First-principles data

Compound & Symmetry & System & Method & Result & observed \\
\hline
LiGaSe2 & P-4m2 & - & HSE12 & calculated VBM–CBM gap 2.67 eV & LiGaSe2 (Pna21): band gap 3.34 eV (single crystal, 298 K) \\
Co$_{3}$Cu$_{6}$Ni & C2 & - & r2SCAN & cell volume per atom 11.2 Å³/atom & - \\
ordered Mg$_{0.4}$Cd$_{0.6}$Se$_{0.4}$Te$_{0.6}$ & I-4m2 & (100) surface, 6.7 Å thin film & optPBE-vdW & ionisation energy 5.67 eV & - \\
Fe$_{2}$NiPd$_{3}$ & C2/m & (100) surface, 3.9 Å thin film & BEEF-vdW & WF 4.48 eV & - \\